DFT results

With HSE, we obtain for orthorhombic BaLaMnS₄ in #63 a computed band gap in one spin channel of 2.03 eV. Calculations on monoclinic Zr₂Ni₂P₃ in #12 with r²SCAN yield a plasma energy ħω_p of 2.58 eV, a Fermi velocity vF (rms) of 3.24 ×10⁵ m/s, a figure of merit ρ0λ of 26.3 ×10⁻¹⁶ Ω m², a smallest principal plasma frequency of 2.49 eV, a largest principal plasma frequency of 2.68 eV and a figure of merit ρλ along the optimal transport axis of 23.0 ×10⁻¹⁶ Ω m². Calculations on triclinic K₂UCl₄F₂ in #2 with r2SCAN+U yield a hole effective mass at 7° from the normal to the bc plane of 32 m_0 and a hole effective mass at 8° from the normal to the ac plane of 38 m_0. Calculations on Na5AgBr6 in C2/m with r2SCAN+rVV10 yield a hole effective mass along a direction 5° from [101] of 1.2 m_0, a hole effective mass along b of 3.0 m_0 and a hole effective mass along a direction 5° from [101̄] of 18 m_0. Calculations on NiRhPtZn in F-43m with r²SCAN yield a computed Eg of 0.00 eV. With r²SCAN, we obtain for rhombohedral Y₂Ru₃Ge in #166 an ε″ (interband, 0.5 eV) of 97, an ε″ (interband, 0.75 eV) of 79, an ε″ (interband, 1 eV) of 53, an ε″ (interband, 1.25 eV) of 42, an ε″ (interband, 1.5 eV) of 31 and an ε″ (interband, 2 eV) of 20. Calculations on monoclinic Ca₂MnVO₆ in #11 with r2SCAN+U yield an elastic stiffness constant C11 of 273 GPa, an elastic stiffness constant C12 of 111 GPa, an elastic stiffness constant C13 of 119 GPa, an elastic stiffness constant C22 of 332 GPa, an elastic stiffness constant C23 of 99.7 GPa and an elastic stiffness constant C33 of 248 GPa. With r²SCAN, we obtain for MgAu5Zn2 in Fmm2 a number of 5d electrons per gold atom in filled states of 9.8, a normalized first moment of the occupied Au 5d projected density of states about EF of -4.94 eV, a number of 3d electrons per zinc atom in filled states of 10 and a normalized first moment of the occupied Zn 3d projected density of states about EF of -7.78 eV. Calculations on LaRh6P4 in P-6m2 with r²SCAN yield a ρ × λ (worst axis) of 25.4 ×10⁻¹⁶ Ω m². Calculations on rhombohedral Y₃MgAu₄ in #166 with r²SCAN yield an ε″ (interband, 3 eV) of 6.9 and an ε″ (interband, 5 eV) of 5.5. Calculations on monoclinic Ba₄BiPBr₂ in #10 with r2SCAN+rVV10 yield a me* (16° from [001]) of 0.51 m_0 and a conduction-band effective mass normal to that direction of 0.44 m_0. With r²SCAN, we obtain for monoclinic LuAM a volume of 12.9 Å³ per atom. Calculations on orthorhombic K₂SiP₂ in #72 with r2SCAN+rVV10 yield a bulk modulus divided by modulus of rigidity of 2.10, a longitudinal sound velocity of 4.76 km/s, a shear sound velocity of 2.57 km/s, a Debye-averaged speed of sound of 2.87 km/s, a Debye temperature (ΘD) of 286 K and a theoretical minimum κL of 0.62 W/mK. With r²SCAN, we obtain for tetragonal Sr₂MgAu₃Sn₄ in #115 an avg. Bader vol. (Sr) of 20.4 Å3, an avg. Bader vol. (Mg) of 7.3 Å3, an avg. Bader vol. (Au) of 29.9 Å3 and an avg. Bader vol. (Sn) of 28.8 Å3. Calculations on orthorhombic Ta₃Mo₁₃ in #38 with r²SCAN yield a D(EF) with spin-orbit interaction of 0.50 per eV per atom. With r²SCAN, we obtain for tetragonal LaRhIn₅ in #123 a minimum Rh–In interatomic distance of 2.77 Å, a shortest In–In distance of 2.93 Å and a minimum La–In interatomic distance of 3.33 Å. Calculations on orthorhombic Fe₃Co₅ in #65 with r²SCAN yield a volume of 11.3 Å³ per atom. Calculations on rhombohedral C₁₂H₁₈MoN₆O₃ in #148 with r2SCAN+rVV10 shifted to the HSE06 gap yield a long-wavelength refractive index of 1.79, an ε∞ of 3.21, a refractive index at 589 nm of 1.83, a Δn (long-wavelength limit) of 0.095, a Δn at 589 nm of 0.106 and an Abbe number of 30. With r2SCAN+rVV10, we obtain for monoclinic Tl₃La₂CeS₆ in #12 an electron mass in a direction 4° away from the perpendicular to the b–c plane of 6.3 m_0, a me* (4° from [001]) of 9.6 m_0 and an electron effective mass along b of 12 m_0. With r²SCAN, we obtain for monoclinic NaMgBeF₅ in #15 a Mg quadrupolar coupling magnitude of 10.3 MHz, a highest nuclear quadrupole resonance frequency of magnesium of 3.08 MHz, an EFG Vzz (Be) of 0.042 ×10²¹ V/m², an EFG asymmetry parameter η at the Be site of 0.87, a Be quadrupolar coupling magnitude of 0.054 MHz and a highest nuclear quadrupole resonance frequency of beryllium of 0.030 MHz. Calculations on tetragonal YCo₂Ge₂ in #139 with r²SCAN yield a ρ × λ (worst axis) of 19.7 ×10⁻¹⁶ Ω m². With r2SCAN+U, we obtain for triclinic MgCo₂(PO₄)₂F₂ in #2 a bulk modulus divided by modulus of rigidity of 1.59, a longitudinal sound velocity of 7.01 km/s, a shear sound velocity of 4.10 km/s, a Debye-averaged speed of sound of 4.55 km/s, a Debye temperature (ΘD) of 601 K and a theoretical minimum κL of 1.7 W/mK. With r2SCAN+rVV10, we obtain for monoclinic Cs₂RbBAs₂ in #15 a bulk modulus divided by modulus of rigidity of 2.36, a longitudinal sound velocity of 2.60 km/s, a shear sound velocity of 1.35 km/s, a Debye-averaged speed of sound of 1.51 km/s, a Debye temperature (ΘD) of 135 K and a theoretical minimum κL of 0.27 W/mK. Calculations on orthorhombic ErNiGe₂ in #71 with r²SCAN yield an avg. Bader vol. (Er) of 15.5 Å3, an avg. Bader vol. (Ni) of 14.3 Å3 and an avg. Bader vol. (Ge) of 19.3 Å3. With r2SCAN+U+rVV10, we obtain for monoclinic TlPbMnBr₅ in #15 a computed min. direct gap of 3.64 eV and a computed band gap including spin-orbit coupling of 2.97 eV. Calculations on rhombohedral K₈HI₄Br₃ in #166 with r2SCAN+rVV10 yield a number of 3p electrons per potassium atom in filled states of 6.0, an occupied K 3p band centre relative to the VBM of -13.08 eV, a number of 1s electrons per hydrogen atom in filled states of 1.6, an occupied H 1s band centre relative to the VBM of -0.03 eV, a number of 5p electrons per iodine atom in filled states of 5.7 and an occupied I 5p band centre relative to the VBM of -1.39 eV. Calculations on triclinic C₁₂H₁₅N₃O in #2 with r2SCAN+rVV10 yield an energy above the convex hull of 154 meV/atom, an E_coh of 4.80 eV/atom and a ρ of 1.36 g/cc. With r²SCAN, we obtain for CaHf2P3 in P-3m1 a number of 5d electrons per hafnium atom in filled states of 3.0, a number of 3p electrons per phosphorus atom in filled states of 4.1 and a normalized first moment of the occupied P 3p projected density of states about EF of -3.39 eV. With HSE, we obtain for orthorhombic Sr₃Y₂BiCu₃FeO₁₂ in #38 a computed Eg of 2.52 eV. With r2SCAN+rVV10, we obtain for the 189Os Mössbauer spectrum of monoclinic TlOsOBr₄ in #12 an osmium isomer shift δIS (rel. to Ir-189 source) of 0.46 mm/s. With r²SCAN, we obtain for orthorhombic NaAc₄AuO₈ in #65 an energy above the convex hull of 0.0 meV/atom, an E_coh of 5.86 eV/atom, a ρ of 8.98 g/cc and an energy of formation including the spin-orbit interaction of -2.911 eV/atom. Calculations on CaNiPtGe2 in I-4m2 with r²SCAN yield a real permittivity ε′ at 633 nm of -2.7 and an imaginary relative permittivity (2nk) at 633 nm of 9.2.